VASP (PBEsol with hybrid band edges) gives WS2, doped with 10^19.7 cm⁻³ Nb, grown at 675 °C with anion share 0.6 and 10^−0.5 bar of hydrogen, annealed at 650 °C (remark: hydrogen from H2 or its compound with the anion, whichever gives it the lower chemical potential; an upper limit) a log10(compensating charge concentration [cm^-3]) of 12.
VASP (PBEsol with hybrid band edges) gives 800 °C-grown Ge with 10^17.3/cm³ Ga doping (remark: an upper limit) a log10(compensating charge concentration [cm^-3]) of 12.